Relaxed structures from a DFT study of Pt on Ge's site at the 90° Shockley partial in Ge (Fd-3m)

They can include metastable forms and reference structures, such as a clean host or a free molecule. Learned potentials proposed many of the starting structures, and made any amorphous part.

The defect in the dipole's cell (Ge575Pt), relaxed in r2SCAN:
576
Lattice="19.6666 -19.7399 -0.006 21.9507 19.7399 -0.0039 0 0 16.0607" pbc="T T T"
Ge 26.367 -12.689 0.034
Ge 12.459 -10.281 0.037
Ge 14.795 -9.445 0
Ge 10.134 -6.041 0.045
Ge 27.421 9.457 -0.001
Ge 22.745 10.284 -0.006
Ge 29.763 10.291 0.035
Ge 15.832 12.7 0.03
Ge 22.712 12.745 0.042
Ge 18.1 13.568 0.043
Ge 21.935 -16.856 0.136
Ge 17.293 -16.018 0.11
Ge 17.188 -13.556 0.07
Ge 24.101 -13.56 0.052
Ge 19.499 -12.734 0.082
Ge 7.803 -6.946 0.057
Ge 10.121 -3.518 0.068
Ge 33.168 -3.017 0.11
Ge 5.276 -2.87 0.121
Ge 36.937 2.88 0.12
Ge 9.036 3.03 0.121
Ge 32.092 3.528 0.072
Ge 4.537 3.727 0.113
Ge 32.082 6.051 0.052
Ge 34.415 6.954 0.061
Ge 25.025 13.565 0.055
Ge 18 16.021 0.104
Ge 24.92 16.026 0.107
Ge 20.27 16.864 0.113
Ge 39.625 -0.414 0.209
Ge 2.584 0.421 0.225
Ge 4.939 -0.41 0.28
Ge 37.271 0.419 0.273
Ge 32.725 -0.638 0.547
Ge 9.486 0.651 0.552
Ge 30.348 -0.655 1.486
Ge 11.863 0.667 1.487
Ge 16.442 -0.391 1.738
Ge 23.402 -0.399 1.813
Ge 18.807 0.424 1.809
Ge 25.763 0.428 1.754
Ge 29.764 -10.225 1.933
Ge 32.083 -7.089 1.925
Ge 18.332 -6.973 1.922
Ge 25.227 -6.983 1.928
Ge 20.665 -6.153 1.923
Ge 27.527 -6.18 1.906
Ge 13.66 -6.108 1.946
Ge 20.776 -3.692 1.882
Ge 27.588 -3.741 1.867
Ge 13.729 -3.621 1.885
Ge 29.9 -3.035 1.855
Ge 23.109 -2.851 1.875
Ge 16.123 -2.831 1.856
Ge 19.099 2.874 1.877
Ge 26.079 2.877 1.885
Ge 12.306 3.049 1.86
Ge 28.484 3.641 1.895
Ge 21.433 3.714 1.89
Ge 14.619 3.753 1.867
Ge 14.676 6.194 1.912
Ge 21.543 6.175 1.937
Ge 16.977 6.999 1.935
Ge 23.875 7 1.949
Ge 10.113 7.101 1.937
Ge 12.423 10.237 1.938
Ge 15.977 -10.263 2.012
Ge 22.918 -10.271 1.979
Ge 11.302 -9.419 2.049
Ge 18.299 -9.438 1.976
Ge 25.205 -9.428 1.972
Ge 11.305 -6.909 2.04
Ge 34.355 -6.245 2.038
Ge 28.552 6.126 1.959
Ge 30.914 6.922 2.048
Ge 16.995 9.444 1.979
Ge 30.931 9.432 2.047
Ge 23.91 9.464 1.996
Ge 19.287 10.286 1.993
Ge 26.242 10.28 2.011
Ge 19.251 12.742 2.044
Ge 18.481 -16.843 2.129
Ge 20.768 -16.006 2.134
Ge 13.679 -13.58 2.08
Ge 20.656 -13.545 2.108
Ge 16.004 -12.738 2.071
Ge 22.952 -12.727 2.053
Ge 6.59 -6.145 2.072
Ge 34.297 -3.813 2.105
Ge 6.508 -3.669 2.114
Ge 36.519 -2.884 2.117
Ge 8.828 -2.768 2.119
Ge 33.388 2.781 2.12
Ge 5.683 2.896 2.132
Ge 35.707 3.684 2.113
Ge 7.905 3.826 2.118
Ge 7.842 6.258 2.054
Ge 26.216 12.752 2.054
Ge 21.545 13.572 2.056
Ge 21.437 16.029 2.111
Ge 23.729 16.859 2.123
Ge 1.471 -0.414 2.226
Ge 40.739 0.432 2.21
Ge 36.162 -0.431 2.305
Ge 6.049 0.444 2.311
Ge 8.43 -0.325 2.489
Ge 33.781 0.338 2.484
Ge 12.929 -0.309 3.569
Ge 29.284 0.325 3.569
Ge 26.884 -0.41 3.736
Ge 15.327 0.429 3.734
Ge 19.929 -0.404 3.823
Ge 22.283 0.437 3.827
Ge 28.614 -9.441 3.945
Ge 21.803 -6.974 3.938
Ge 28.626 -7.023 3.919
Ge 30.942 -6.321 3.921
Ge 17.154 -6.092 3.884
Ge 24.113 -6.138 3.928
Ge 30.948 -3.919 3.888
Ge 24.221 -3.679 3.886
Ge 17.272 -3.645 3.863
Ge 19.642 -2.854 3.88
Ge 26.539 -2.855 3.865
Ge 12.561 -2.759 3.89
Ge 29.657 2.775 3.894
Ge 15.669 2.874 3.868
Ge 22.568 2.89 3.894
Ge 17.988 3.7 3.891
Ge 24.929 3.712 3.899
Ge 11.255 3.932 3.894
Ge 18.09 6.158 3.938
Ge 11.258 6.333 3.931
Ge 13.573 7.035 3.926
Ge 20.401 6.997 3.95
Ge 13.573 9.454 3.945
Ge 26.318 -10.255 3.992
Ge 19.451 -10.232 3.999
Ge 14.828 -9.436 4.027
Ge 21.77 -9.437 3.972
Ge 14.827 -6.951 3.955
Ge 25.032 6.177 3.952
Ge 27.388 6.975 3.97
Ge 20.433 9.457 3.995
Ge 27.419 9.458 4.015
Ge 15.864 10.266 3.993
Ge 22.745 10.284 4.009
Ge 15.834 12.7 4.046
Ge 17.294 -16.008 4.128
Ge 24.092 -13.557 4.069
Ge 17.195 -13.544 4.089
Ge 19.496 -12.697 4.116
Ge 26.359 -12.688 4.051
Ge 12.48 -10.273 4.059
Ge 7.804 -6.944 4.073
Ge 10.136 -6.04 4.064
Ge 10.122 -3.517 4.086
Ge 33.167 -3.015 4.125
Ge 5.274 -2.867 4.137
Ge 36.94 2.885 4.136
Ge 9.037 3.029 4.135
Ge 32.098 3.533 4.088
Ge 4.532 3.729 4.13
Ge 32.091 6.056 4.07
Ge 34.428 6.963 4.081
Ge 29.76 10.292 4.05
Ge 22.712 12.745 4.056
Ge 18.102 13.569 4.058
Ge 25.025 13.565 4.067
Ge 18.001 16.023 4.118
Ge 24.92 16.026 4.118
Ge 20.272 16.867 4.127
Ge 21.924 -16.837 4.154
Ge 39.627 -0.41 4.224
Ge 2.58 0.433 4.242
Ge 4.936 -0.405 4.295
Ge 37.273 0.423 4.288
Ge 32.725 -0.636 4.562
Ge 9.485 0.651 4.566
Ge 30.348 -0.654 5.502
Ge 11.862 0.668 5.503
Ge 16.448 -0.409 5.769
Ge 23.405 -0.392 5.828
Ge 18.809 0.419 5.829
Ge 25.765 0.431 5.769
Ge 29.765 -10.226 5.946
Ge 32.083 -7.09 5.94
Ge 25.223 -6.983 5.942
Ge 18.312 -6.876 5.876
Ge 27.526 -6.18 5.921
Ge 20.659 -6.123 5.929
Ge 20.782 -3.67 5.892
Ge 27.585 -3.741 5.882
Ge 13.733 -3.626 5.905
Ge 29.899 -3.035 5.87
Ge 16.135 -2.858 5.892
Ge 23.113 -2.84 5.888
Ge 19.1 2.871 5.895
Ge 26.08 2.879 5.9
Ge 12.305 3.049 5.876
Ge 28.484 3.642 5.909
Ge 21.433 3.713 5.907
Ge 14.618 3.756 5.885
Ge 14.676 6.195 5.929
Ge 22.879 -10.278 5.995
Ge 16.065 -10.23 6.04
Ge 25.184 -9.425 5.999
Ge 18.4 -9.29 6.014
Ge 13.671 -6.111 5.967
Ge 28.551 6.126 5.973
Ge 21.543 6.174 5.953
Ge 16.977 6.999 5.952
Ge 23.875 6.999 5.965
Ge 10.114 7.1 5.95
Ge 16.997 9.444 5.996
Ge 23.909 9.464 6.011
Ge 12.424 10.236 5.951
Ge 19.288 10.286 6.009
Ge 26.24 10.281 6.026
Ge 18.481 -16.846 6.144
Ge 13.704 -13.565 6.1
Ge 16.039 -12.713 6.1
Ge 22.935 -12.731 6.072
Ge 11.301 -9.42 6.061
Ge 11.312 -6.91 6.058
Ge 34.355 -6.246 6.053
Ge 6.59 -6.145 6.086
Ge 34.297 -3.814 6.119
Ge 6.508 -3.67 6.128
Ge 36.519 -2.885 6.131
Ge 8.827 -2.768 6.135
Ge 33.394 2.787 6.136
Ge 5.682 2.896 6.147
Ge 35.716 3.693 6.129
Ge 7.904 3.825 6.131
Ge 7.843 6.257 6.067
Ge 30.912 6.924 6.061
Ge 30.93 9.433 6.058
Ge 19.251 12.741 6.059
Ge 26.215 12.753 6.069
Ge 21.546 13.569 6.071
Ge 21.437 16.025 6.123
Ge 23.729 16.853 6.134
Ge 20.758 -15.986 6.161
Ge 20.624 -13.502 6.171
Ge 1.471 -0.424 6.236
Ge 40.744 0.428 6.225
Ge 36.161 -0.432 6.318
Ge 6.049 0.444 6.325
Ge 8.43 -0.325 6.504
Ge 33.783 0.341 6.499
Ge 12.928 -0.31 7.585
Ge 29.281 0.324 7.584
Ge 19.929 -0.412 7.843
Ge 26.881 -0.412 7.752
Ge 15.326 0.429 7.751
Ge 22.282 0.433 7.844
Pt 19.394 -10.353 7.914
Ge 21.782 -6.993 7.933
Ge 28.624 -7.024 7.933
Ge 30.941 -6.322 7.935
Ge 17.193 -6.166 7.941
Ge 24.103 -6.148 7.939
Ge 30.947 -3.92 7.902
Ge 17.286 -3.697 7.908
Ge 24.213 -3.684 7.899
Ge 19.644 -2.867 7.902
Ge 26.534 -2.86 7.88
Ge 12.562 -2.76 7.906
Ge 29.654 2.774 7.908
Ge 15.669 2.874 7.884
Ge 22.567 2.887 7.911
Ge 17.987 3.699 7.907
Ge 24.928 3.711 7.914
Ge 11.254 3.932 7.909
Ge 11.257 6.334 7.945
Ge 13.572 7.036 7.941
Ge 26.32 -10.257 8.002
Ge 21.632 -9.459 7.961
Ge 14.823 -9.45 8.02
Ge 28.615 -9.442 7.954
Ge 14.839 -6.964 7.976
Ge 18.09 6.158 7.954
Ge 25.032 6.176 7.967
Ge 20.401 6.997 7.965
Ge 27.387 6.974 7.984
Ge 13.572 9.455 7.96
Ge 20.433 9.457 8.011
Ge 27.419 9.458 8.029
Ge 15.864 10.266 8.008
Ge 22.745 10.284 8.024
Ge 17.296 -16.03 8.145
Ge 17.212 -13.564 8.116
Ge 24.091 -13.558 8.083
Ge 26.359 -12.692 8.062
Ge 12.476 -10.279 8.065
Ge 7.804 -6.945 8.087
Ge 10.136 -6.04 8.078
Ge 10.122 -3.517 8.101
Ge 33.167 -3.018 8.139
Ge 9.035 3.029 8.149
Ge 32.094 3.53 8.102
Ge 4.533 3.728 8.145
Ge 32.086 6.053 8.081
Ge 34.42 6.958 8.09
Ge 29.76 10.292 8.064
Ge 15.833 12.7 8.061
Ge 22.712 12.745 8.072
Ge 18.101 13.568 8.073
Ge 25.025 13.566 8.083
Ge 18.001 16.021 8.133
Ge 24.92 16.026 8.133
Ge 20.272 16.861 8.14
Ge 21.933 -16.864 8.156
Ge 5.276 -2.871 8.152
Ge 39.627 -0.418 8.236
Ge 2.585 0.415 8.248
Ge 36.936 2.877 8.151
Ge 19.524 -12.713 8.284
Ge 4.94 -0.412 8.308
Ge 37.272 0.415 8.303
Ge 32.723 -0.639 8.575
Ge 9.484 0.651 8.581
Ge 30.345 -0.657 9.516
Ge 11.861 0.668 9.518
Ge 16.448 -0.41 9.782
Ge 23.401 -0.403 9.844
Ge 18.808 0.418 9.845
Ge 25.762 0.426 9.785
Ge 18.363 -7.067 9.918
Ge 20.662 -6.169 9.945
Ge 27.517 -6.187 9.934
Ge 20.775 -3.703 9.91
Ge 27.581 -3.746 9.896
Ge 13.733 -3.629 9.92
Ge 29.896 -3.039 9.885
Ge 16.135 -2.861 9.906
Ge 23.107 -2.857 9.905
Ge 19.099 2.87 9.911
Ge 26.078 2.875 9.915
Ge 12.304 3.05 9.891
Ge 28.482 3.64 9.924
Ge 21.433 3.712 9.923
Ge 14.617 3.757 9.9
Ge 14.675 6.196 9.944
Ge 15.998 -10.296 10.025
Ge 22.837 -10.283 9.978
Ge 29.764 -10.225 9.959
Ge 18.379 -9.576 9.956
Ge 25.157 -9.439 9.985
Ge 32.082 -7.088 9.955
Ge 25.21 -6.993 9.953
Ge 13.671 -6.115 9.977
Ge 28.55 6.125 9.987
Ge 21.543 6.174 9.968
Ge 16.976 6.999 9.967
Ge 23.874 6.999 9.98
Ge 10.113 7.101 9.964
Ge 16.996 9.444 10.01
Ge 23.909 9.464 10.026
Ge 12.423 10.238 9.964
Ge 19.288 10.286 10.024
Ge 26.24 10.281 10.041
Ge 13.668 -13.594 10.111
Ge 15.993 -12.765 10.097
Ge 22.939 -12.74 10.088
Ge 11.302 -9.421 10.072
Ge 11.311 -6.911 10.072
Ge 34.355 -6.245 10.067
Ge 6.59 -6.148 10.101
Ge 34.296 -3.813 10.134
Ge 6.51 -3.674 10.143
Ge 36.52 -2.887 10.146
Ge 8.827 -2.768 10.149
Ge 35.703 3.673 10.143
Ge 7.904 3.825 10.146
Ge 7.842 6.257 10.08
Ge 30.911 6.922 10.075
Ge 30.93 9.432 10.072
Ge 19.251 12.741 10.074
Ge 26.215 12.753 10.084
Ge 21.545 13.57 10.086
Ge 21.437 16.026 10.14
Ge 18.479 -16.867 10.162
Ge 20.788 -16.095 10.191
Ge 20.686 -13.666 10.181
Ge 40.737 0.412 10.242
Ge 33.383 2.775 10.15
Ge 5.684 2.892 10.16
Ge 23.73 16.854 10.15
Ge 1.474 -0.422 10.255
Ge 36.159 -0.435 10.334
Ge 6.047 0.441 10.341
Ge 8.428 -0.326 10.518
Ge 33.778 0.332 10.514
Ge 12.927 -0.31 11.599
Ge 29.28 0.321 11.599
Ge 26.881 -0.415 11.767
Ge 15.325 0.428 11.764
Ge 28.62 -7.025 11.947
Ge 30.938 -6.323 11.949
Ge 17.198 -6.205 11.936
Ge 30.946 -3.921 11.918
Ge 17.294 -3.72 11.902
Ge 24.217 -3.689 11.917
Ge 19.645 -2.876 11.914
Ge 26.535 -2.861 11.896
Ge 12.56 -2.761 11.919
Ge 19.928 -0.419 11.855
Ge 22.281 0.429 11.858
Ge 29.651 2.771 11.924
Ge 15.668 2.874 11.899
Ge 22.567 2.884 11.925
Ge 17.987 3.7 11.922
Ge 24.928 3.709 11.929
Ge 11.253 3.933 11.924
Ge 19.463 -10.303 12.042
Ge 26.307 -10.258 12.006
Ge 14.818 -9.454 12.039
Ge 21.765 -9.458 12.018
Ge 28.604 -9.444 11.96
Ge 14.836 -6.971 11.985
Ge 21.798 -6.995 11.962
Ge 24.107 -6.149 11.959
Ge 18.09 6.159 11.969
Ge 25.032 6.176 11.982
Ge 11.256 6.335 11.959
Ge 13.571 7.039 11.955
Ge 20.401 6.997 11.981
Ge 27.387 6.974 12
Ge 13.571 9.457 11.974
Ge 20.433 9.457 12.027
Ge 27.419 9.458 12.044
Ge 15.863 10.266 12.022
Ge 22.745 10.284 12.04
Ge 17.19 -13.566 12.114
Ge 24.102 -13.561 12.096
Ge 19.51 -12.763 12.137
Ge 26.366 -12.691 12.078
Ge 12.47 -10.286 12.075
Ge 7.803 -6.945 12.103
Ge 10.135 -6.04 12.092
Ge 10.121 -3.517 12.116
Ge 32.091 3.527 12.118
Ge 32.079 6.05 12.098
Ge 34.412 6.951 12.106
Ge 29.759 10.291 12.078
Ge 15.833 12.7 12.075
Ge 22.711 12.745 12.087
Ge 18.101 13.568 12.088
Ge 25.024 13.566 12.098
Ge 18 16.02 12.149
Ge 21.951 -16.899 12.197
Ge 17.291 -16.027 12.158
Ge 33.166 -3.019 12.155
Ge 5.28 -2.878 12.167
Ge 36.935 2.874 12.166
Ge 9.035 3.03 12.164
Ge 4.537 3.723 12.16
Ge 24.92 16.027 12.15
Ge 20.271 16.859 12.158
Ge 4.949 -0.423 12.328
Ge 39.624 -0.422 12.257
Ge 2.595 0.392 12.28
Ge 37.27 0.414 12.319
Ge 32.722 -0.641 12.592
Ge 9.482 0.651 12.595
Ge 30.345 -0.656 13.531
Ge 11.859 0.669 13.531
Ge 16.45 -0.42 13.787
Ge 25.762 0.425 13.799
Ge 20.775 -3.7 13.928
Ge 27.586 -3.743 13.912
Ge 13.734 -3.631 13.93
Ge 29.899 -3.037 13.901
Ge 16.14 -2.876 13.908
Ge 23.108 -2.856 13.92
Ge 23.401 -0.403 13.859
Ge 18.808 0.415 13.857
Ge 19.1 2.868 13.923
Ge 26.077 2.874 13.93
Ge 12.303 3.051 13.905
Ge 28.481 3.639 13.94
Ge 21.433 3.711 13.937
Ge 14.614 3.762 13.911
Ge 22.914 -10.279 14.031
Ge 29.759 -10.225 13.969
Ge 18.3 -9.459 14.038
Ge 25.201 -9.433 14.02
Ge 32.081 -7.089 13.97
Ge 18.338 -6.994 13.97
Ge 25.223 -6.987 13.972
Ge 20.666 -6.164 13.967
Ge 27.524 -6.183 13.952
Ge 13.671 -6.117 13.991
Ge 28.548 6.124 14.003
Ge 14.673 6.2 13.957
Ge 21.544 6.173 13.982
Ge 16.975 7.001 13.981
Ge 23.875 6.999 13.995
Ge 10.115 7.101 13.98
Ge 16.994 9.445 14.025
Ge 23.91 9.464 14.042
Ge 12.419 10.237 13.977
Ge 19.286 10.286 14.039
Ge 13.674 -13.586 14.125
Ge 16 -12.749 14.112
Ge 22.954 -12.735 14.099
Ge 15.975 -10.275 14.06
Ge 11.3 -9.422 14.087
Ge 11.31 -6.913 14.084
Ge 34.354 -6.246 14.082
Ge 6.59 -6.148 14.117
Ge 7.846 6.257 14.098
Ge 30.908 6.921 14.092
Ge 30.928 9.431 14.086
Ge 26.241 10.281 14.057
Ge 19.249 12.74 14.089
Ge 26.214 12.754 14.099
Ge 21.544 13.567 14.102
Ge 18.482 -16.854 14.174
Ge 20.775 -16.031 14.179
Ge 20.665 -13.575 14.151
Ge 34.296 -3.815 14.15
Ge 6.509 -3.674 14.161
Ge 36.519 -2.887 14.162
Ge 8.826 -2.768 14.164
Ge 33.385 2.778 14.166
Ge 5.688 2.894 14.176
Ge 35.704 3.678 14.158
Ge 7.907 3.825 14.162
Ge 21.435 16.022 14.157
Ge 23.727 16.848 14.171
Ge 1.469 -0.432 14.276
Ge 40.74 0.423 14.256
Ge 36.159 -0.435 14.351
Ge 6.051 0.442 14.357
Ge 8.431 -0.325 14.535
Ge 33.78 0.335 14.529
Ge 12.925 -0.309 15.61
Ge 29.281 0.323 15.614
Ge 26.882 -0.413 15.782
Ge 15.323 0.432 15.766
Ge 30.949 -3.919 15.934
Ge 17.283 -3.691 15.93
Ge 24.219 -3.684 15.932
Ge 19.644 -2.868 15.93
Ge 26.537 -2.859 15.911
Ge 12.56 -2.76 15.931
Ge 19.928 -0.414 15.871
Ge 22.282 0.432 15.873
Ge 29.652 2.773 15.939
Ge 15.668 2.878 15.904
Ge 22.567 2.886 15.94
Ge 17.987 3.701 15.934
Ge 24.928 3.71 15.945
Ge 11.254 3.933 15.94
Ge 19.465 -10.274 16.049
Ge 26.336 -10.255 16.032
Ge 21.772 -9.444 16.029
Ge 28.624 -9.442 15.985
Ge 14.828 -6.962 16.006
Ge 21.803 -6.983 15.983
Ge 28.627 -7.023 15.964
Ge 30.942 -6.321 15.966
Ge 17.18 -6.158 15.97
Ge 24.113 -6.144 15.975
Ge 18.09 6.159 15.982
Ge 25.032 6.176 15.997
Ge 11.256 6.335 15.977
Ge 13.571 7.037 15.972
Ge 20.402 6.998 15.995
Ge 27.388 6.974 16.016
Ge 13.566 9.455 15.99
Ge 20.433 9.458 16.041
Ge 15.859 10.266 16.038
